Computed values

compound	symmetry	system	functional	V/N [Å³ per atom]
Cu2PN2Br	P-6m2	-	LDA	11
RbAgCuBr4	P42/mmc	-2% biaxial strain in the (100) plane	RPBE	36